| Formula | System | Theory | Remark | Result |
|---|---|---|---|---|
| substrate-free (0001) slab of 4 cation planes cut from hexagonal La2O3 (space group P-3m1) | 3.9 × 3.9 × 6.1 Å cell setting, 2×2 lateral supercell, uptake of 5 HF per 53 Å² of each surface | r2SCAN+rVV10 | not checked against measurements; the film left that phase as it relaxed, and what it became depends on the search; the phase may yet survive in DFT | layer-averaged bond length for cation layer 1 (layer 1 outermost, both faces averaged) 2.492 angstrom; layer-averaged bond length for cation layer 2 (layer 1 outermost, both faces averaged) 2.442 angstrom |
| unsupported (110) nanosheet comprising 8 cationic layers of orthorhombic Pca21-HfO2 | c as polar axis, peroxo groups on both surfaces from 1 additional O per 36 Å² on each | r2SCAN+rVV10 | not checked against measurements | layer-averaged bond length for cation layer 1 (layer 1 outermost, both faces averaged) 2.100 angstrom; layer-averaged bond length for cation layer 2 (layer 1 outermost, both faces averaged) 2.116 angstrom; layer-averaged bond length for cation layer 3 (layer 1 outermost, both faces averaged) 2.128 angstrom; layer-averaged bond length for cation layer 4 (layer 1 outermost, both faces averaged) 2.127 angstrom |
| unsupported 6-cation-layer Hf0.5Zr0.5O2 (100) slab cleaved from the antipolar Pbca phase | indexing cell 10.0 × 5.2 × 5.1 Å, alternate-plane Hf/Zr order, adsorbate per face: 1 O as peroxide per 27 Å² | r2SCAN+rVV10 | not checked against measurements | layer-averaged bond length for cation layer 1 (layer 1 outermost, both faces averaged) 2.121 angstrom; layer-averaged bond length for cation layer 2 (layer 1 outermost, both faces averaged) 2.114 angstrom; layer-averaged bond length for cation layer 3 (layer 1 outermost, both faces averaged) 2.141 angstrom |
| free-standing wz-GaN(10-10) (bulk space group P6_3mc, thickness of 6 cation layers) | adsorbate-free (2 × 1) surface unit cell | r2SCAN+rVV10 | not checked against measurements | layer-averaged bond length for cation layer 1 (layer 1 outermost, both faces averaged) 1.902 angstrom; layer-averaged bond length for cation layer 2 (layer 1 outermost, both faces averaged) 1.950 angstrom; layer-averaged bond length for cation layer 3 (layer 1 outermost, both faces averaged) 1.948 angstrom |